Simulation summary

With r2SCAN+rVV10 on r2SCAN geometries, we obtain for an excess Ca atom in non-crystalline Zn$_{2}$SiO$_{4}$ (E$_{F}$ = (E$_{VBM}$ + E$_{CBM}$)/2) (remark: not checked against measurements; a learned potential made the glass) a most stable charge state of 2 e.

With PBEsol on r2SCAN geometries, we obtain for an extra Mo atom in amorphous SiOₓ with x = 1.75 (Fermi level at mid-gap) (remark: not checked against measurements; the glass is a bond-switching model; no lower charge was tried) a most stable charge state of 0.00 e.

Calculations on O on C's site at the C core of the 90° Shockley partial in SiC in F-43m (Burgers vector 1/6⟨112⟩, line along ⟨110⟩, glide plane (111), core structure: glide set, with the double-period reconstruction, one defect per 12.3 Å of line) with HSE06 on r2SCAN geometries (remark: not checked against measurements) yield a most stable charge state at the dislocation core with the Fermi level at mid-gap of 0.00 e, a thermodynamically stable defect charge state in bulk, midgap Fermi level of 2 e, a Fermi level above the bulk VBM at which the defect in the bulk changes between charge states +2 and +1 of 1.88 eV and a Fermi level above the bulk VBM at which the defect in the bulk changes between charge states +1 and 0 of 2.18 eV.

With HSE06 on r2SCAN geometries, we obtain for Cl on an interstitial site at the 90° Lomer dislocation in Ge in Fd$\bar{3}$m, no. 227 (Burgers vector 1/2⟨110⟩, line along ⟨110⟩, glide plane (001), core structure: 5/7 ring, one defect per 16.1 Å of line) (remark: not checked against measurements; an electronic state is unsure; the crystal between the cell's cores is strongly sheared) a stable q (core site, E$_{F}$ 12% of the way from VBM to CBM) of 1 e and a lowest-formation-energy charge state in the bulk crystal, E$_{F}$ − E$_{V}$ = 12% of E$_{g}$ of 1 e.

Calculations on an excess Ir atom in non-crystalline LaAlO$_{3}$ (E$_{F}$ = (E$_{VBM}$ + E$_{CBM}$)/2) with PBEsol on r2SCAN geometries (remark: not checked against measurements; a learned potential made the glass) yield a most stable charge state of 1 e.

Calculations on interstitial Ir in a-C:H (36 at.% H) (E$_{F}$ = (E$_{VBM}$ + E$_{CBM}$)/2) with DD-PBE0 on r2SCAN geometries (remark: not checked against measurements; the glass is a bond-switching model; charge or spin leaves the guest in some cells) yield a most stable charge state of 0.00 e.

With DFT-r2SCAN, we obtain for an excess Mo atom in non-crystalline SrTiO$_{3}$ (E$_{F}$ = (E$_{VBM}$ + E$_{CBM}$)/2) (remark: not checked against measurements; a learned potential made the glass) a most stable charge state of 4 e.

With DFT-r2SCAN, we obtain for interstitial Mg in a-C:H (36 at.% H) (E$_{F}$ = (E$_{VBM}$ + E$_{CBM}$)/2) (remark: not checked against measurements; the glass is a bond-switching model; no lower charge was tried) a most stable charge state of 0.00 e.

Calculations on an interstitial Mo atom in sp²-bonded a-BN (E$_{F}$ = (E$_{VBM}$ + E$_{CBM}$)/2) with PBEsol on r2SCAN geometries (remark: not checked against measurements; the glass is a bond-switching model; this method may prefer other sites) yield a most stable charge state of 1 e.

With HSE06 on r2SCAN geometries, we obtain for undissociated screw dislocation with interstitial Na at its core, in Si in Fd$\bar{3}$m, no. 227 (Burgers vector 1/2⟨110⟩, line along ⟨110⟩, core structure: glide set, reconstructed with a double period, one defect per 15.4 Å of line) (remark: not checked against measurements) a most stable charge state at the dislocation core with the Fermi level at mid-gap of 1 e and a thermodynamically stable defect charge state in bulk, midgap Fermi level of 1 e.

With HSE06 on r2SCAN geometries, we obtain for In_B at the As core of the 90° Shockley partial dislocation in BAs in F$\bar{4}$3m, no. 216 (Burgers vector 1/6⟨112⟩, line along ⟨110⟩, glide plane (111), core structure: glide set, with the double-period reconstruction, one defect per 13.5 Å of line) (remark: not checked against measurements) a stable q (core site, E$_{F}$ 46% of the way from VBM to CBM) of -2 e and a lowest-formation-energy charge state in the bulk crystal, E$_{F}$ − E$_{V}$ = 46% of E$_{g}$ of 0.00 e.

With r2SCAN+rVV10 on r2SCAN geometries, we obtain for interstitially incorporated Sn in H-containing amorphous SiBCN (8% H) (E$_{F}$ = (E$_{VBM}$ + E$_{CBM}$)/2) (remark: not checked against measurements; the glass is a bond-switching model; no lower charge was tried; the guest binds to a flaw of the glass in some cells) a most stable charge state of 0.00 e.